Simulation summary

r2SCAN meta-GGA run on Pd4AuS (space group C2/c) finished: absorption cross section per unit volume of a small sphere in water from 400 to 700 nm = 17 μm²/μm³, absorption cross section per unit volume of a small sphere in water from 700 to 1350 nm = 5.6 μm²/μm³
r2SCAN meta-GGA run on La₂Th (space group #139) finished: shortest La–Th distance = 3.55 Å
r²SCAN+rVV10 run on CaIn₂As (space group #38) finished: bare conduction-electron plasma energy E_p = 4.96 eV, smallest eigenvalue of the unscreened plasma frequency tensor = 3.45 eV, lowest plasmon frequency = 12.71 eV, solar absorptance of an opaque sample = 40 %, daylight transmittance of a 10 nm film = 24 %, width of the energy range where the principal components of Re ε differ in sign = 0.00 eV
r2SCAN meta-GGA run on GdCuPb (space group P63mc) finished: electron occupation of the 5d subshell per gadolinium atom = 2.2, E_F-referenced center of mass of the occupied Gd 5d partial DOS = -2.45 eV, electron occupation of the 4f subshell per gadolinium atom = 7.0, E_F-referenced center of mass of the occupied Gd 4f partial DOS = -5.83 eV, electron occupation of the 3d subshell per copper atom = 9.7, E_F-referenced center of mass of the occupied Cu 3d partial DOS = -3.25 eV
r²SCAN+rVV10 run on ZrSe2S (space group P21/m) finished: single-crystal elastic constant C11 = 119 GPa, single-crystal elastic constant C12 = 19.3 GPa, single-crystal elastic constant C13 = 7.2 GPa, single-crystal elastic constant C22 = 146 GPa, single-crystal elastic constant C23 = 17.3 GPa, single-crystal elastic constant C33 = 51.9 GPa
r2SCAN meta-GGA run on Pd₂CuGa₆ (space group #164) finished: width of the energy range where the principal components of Re ε differ in sign = 0.00 eV, mean interband ε″ (800–2500 nm) = 42
r²SCAN+rVV10 run on Sb₂AsSe₂ (space group #12) finished: computed direct gap E_g^dir = 0.31 eV, computed fundamental gap including spin–orbit effects = 0.10 eV
r²SCAN+rVV10 shifted to the HSE06 gap run on K₈OBr₃Cl₃ (space group #166) finished: absorption threshold for vertical transitions at α = 1 μm⁻¹ = 3.24 eV, computed energy difference ΔE (absorption onset minus band gap) = 0.16 eV, absorption threshold for vertical transitions at α = 10 μm⁻¹ = 5.88 eV, direct absorption coefficient at 589 nm = 0.00 per μm, ideal solar cell efficiency for a 0.5 μm thick absorber with direct absorption only = 2.3 %
r²SCAN+U run on Na₃CrSiO₄(CO₃) (space group #11) finished: E_above_hull = 16 meV per atom, density = 3.05 g cm⁻³
r2SCAN meta-GGA run on γ-Fe finished: NN Fe–Fe separation = 2.58 Å
r²SCAN+rVV10 shifted to the HSE06 gap run on BaPtS₆ (space group #2) finished: computed energy difference ΔE (absorption onset minus band gap) = 0.11 eV, absorption threshold for vertical transitions at α = 10 μm⁻¹ = 2.72 eV, direct absorption coefficient at 589 nm = 0.00 per μm, ideal solar cell efficiency for a 0.5 μm thick absorber with direct absorption only = 13.2 %
r2SCAN meta-GGA run on Ca₂Pd₄InGe₃ (space group #115) finished: CIELAB lightness L* = 86, colour parameter a* = -5, yellowness (b*) = 16, C* value in CIELAB color space = 16